{"formula": "ordered Mg₀.₃₇₅Zn₀.₆₂₅S", "sg": "Pm, No. 6", "case": "+1% equibiaxial strain in (100)", "xc": "PET-OMAD-S (machine-learned potential)", "energy relative to the unstrained cell [meV/atom]": 1.380, "mean in-plane stress, positive in tension [GPa]": 1.085}
{"formula": "Sc₂AlN₃", "sg": "P3̄m1, No. 164", "case": "ε_[0001] = +0.8%, uniaxial", "xc": "DFT (PBEsol)", "energy relative to the unstrained cell [meV/atom]": 0.863, "uniaxial stress, positive in tension [GPa]": 3.598}